Simulation summary

formula  case  theory  remark  Hf 4f7/2 CLS relative to the substrate component [eV]  ΔBE_initial(Hf 4f7/2) vs. substrate peak [eV]  final-state contribution to the Hf 4f7/2 core-level shift relative to the substrate peak [eV]
hydroxylated (001) surface of monoclinic HfO₂ with 7.6 bridging OH groups per nm²  surface Hf atom (bonded to 6 O, and to N of the adsorbate; 1.0 Å below the adsorbate-free surface's top heavy atom) beside reacted Hf(NMe2)4 (turned into C8H25HfN4 (with H from the slab, on Hf and O)), θ = 0.95 nm⁻²  r²SCAN ΔSCF on r²SCAN+rVV10 geometries  its lab check passed, but had no case like this; other products may be lower; less sure for a transition metal in a compound  0.05  0.04  0.01